MoCoNi2 (I4/mmm), (100) surface, 8.7 Å film by EAM (force field) => specific surface energy 1.90 J m⁻²
Al4PAs3 (Pmn21), neutral phosphorus on the aluminum site (P(Al)) (site 2 of 4), calculated in a cell of 32 atoms by HSE12 => calculated widest gap in the density of states around E_F 0.774 eV, calculated highest occupied to lowest unoccupied eigenvalue gap 0.450 eV
Ba5SrS6 (C2/m) by r2SCAN+D3(BJ)-ATM (remark: doubtful) => average electron effective mass 0.44 m₀
Ti2ZnN, slab cut parallel to the (10-10) plane, around 13 angstroms thick, outermost titanium swapped out for hafnium by PBEsol => workfunction 3.88 eV
CaMgP2Se6 (R3), free-standing 2D crystal, 4-layer stack by r2SCAN+D3(BJ) => harmonic mean of the directional hole effective masses 0.847 m₀
ScAlGe (P4/nmm), tantalum-for-scandium substitution (Ta(Sc)), 1 of 8 replaced by PBEsol => ΔE_sub 1.23 eV
(100)-oriented Sr2As surface (I4/mmm), d_slab = 4.8 Å by optB88-vdW => workfunction 2.14 eV
WFePt2 (P4/mmm) by MACE-MPA-0 (machine-learned potential) => Hill-averaged shear modulus G_H 127.3 GPa, polycrystalline Young's modulus (Hill) 328.8 GPa, single-crystal elastic constant C11 460.8 GPa, single-crystal elastic constant C12 154.3 GPa, single-crystal elastic constant C13 176.4 GPa, single-crystal elastic constant C33 427.1 GPa
Mg4SiGeO8 (F-43m) by PBEsol => mean atomic volume 9.8 A^3/atom
FeNiSe4 (C2/m), cobalt-for-nickel substitution (Co(Ni)), 1 of 6 replaced by BEEF-vdW => D(E) averaged from about 0.4 eV below to about 0.4 eV above E_F 0.729 states/eV per atom, near-E_F spin polarization -40.19 %, cell spin magnetic moment 8.831 μB, maximum atom-resolved spin moment 1.620 μB
KBi2NbO6 (C2/c), Ba substituting for K, 1 in 4 by PBEsol (remark: doubtful) => ΔE_sub -0.92 eV
Hf3RhCu2Al3 (P31m), gallium-for-aluminum substitution (Ga(Al)), 1 of 9 replaced by HSE06 => D(E) averaged from about 0.4 eV below to about 0.4 eV above E_F 0.475 states/eV per atom